Compound, Space group, System, Method, Result
Ca2S3Sr, P-3m1, at a temperature of 600 K, r2SCAN meta-GGA, κ_ph 4.2 W/m·K; isotope-pure lattice thermal conductivity (LTC) 4.2 W/m·K; lattice thermal conductivity of a polycrystal with 100 nm grains 3.2 W/m·K; phononic thermal diffusivity 2.5 mm²/s; C_V/V 1.66 MJ/(m³ K); heat-capacity-weighted anharmonic linewidth-to-frequency ratio in percent 2.3
Ag2BInSe4, I-4, at a temperature of 300 K, r2SCAN meta-GGA, a-axis phonon thermal conductivity κ_ph 0.57 W/m·K; κ_L along b 0.57 W/m·K; LTC along the c-axis 0.44 W/m·K
Ba3Sr2CaTe6, C2/m, at 300 K, r2SCAN+rVV10, a-axis phonon thermal conductivity κ_ph 4.8 W/m·K; κ_L along b 4.8 W/m·K; LTC along the c-axis 4.5 W/m·K
ordered Hf0.75Zr0.25O2, P-1, at a temperature of 600 K, r2SCAN meta-GGA, a-axis phonon thermal conductivity κ_ph 4.8 W/m·K; κ_L along b 4.3 W/m·K; LTC along the c-axis 5.3 W/m·K